First-principles data

At the r2SCAN+rVV10 level, monoclinic arsenic triselenide (P21/c) (evaluated at temperature T = 300 K) shows a median speed (heat carriers along the worst direction) of 1.0 km/s and a median lifetime (heat carriers along the worst direction) of 17 ps. At the DFT (r2SCAN) level, Cs4CaMg3F12 (R-3m) (evaluated at temperature T = 300 K) shows a cubic forces at classical thermal displacements percent of harmonic of 21, a four phonon percent of heat carrying phonons scattering of 11 and a tunnelling percent of conductivity of 18. At the r2SCAN+rVV10 level, InF (indium monofluoride) (P4/nmm) shows a formation energy of -1.87 eV/atom. At the DFT (r2SCAN) level, MgAgSb (magnesium silver antimonide) (I-4c2) shows a largest shear thickness coupling k2 of 0.5 %, a largest clamped film e31f of 0.23 C/m² and a largest harvesting figure of 0.18 GPa.